{"compound": "CsYZnSe3", "space_group": "Cmcm", "method": "r2SCAN+rVV10", "shear modulus of elasticity [GPa]": 19, "E-modulus [GPa]": 47}
{"compound": "InAsTe3", "space_group": "P2_1/m", "method": "r2SCAN+rVV10", "elongation of the crystal's equilibrium form": 1.092, "equilibrium morphology flatness": 2.04, "Wulff area ratio A_{hkl}/A_total for the dominant form [%]": 43, "weighted surface energy of the Wulff shape [J/m²]": 0.28, "nanoparticle formation energy (size 5 nm) [eV per atom]": -0.118, "sphericity of the equilibrium crystal shape": 0.84}
{"compound": "Hf3S", "space_group": "Cmcm", "system": "interstitial He atom (He_i)", "method": "r2SCAN", "M_tot(host cell + one He atom) − M_tot(host cell) [Bohr magnetons]": 0.00}
{"compound": "K2AgAs", "space_group": "Cmcm", "method": "r2SCAN+rVV10", "calculated energy gap [eV]": 1.47}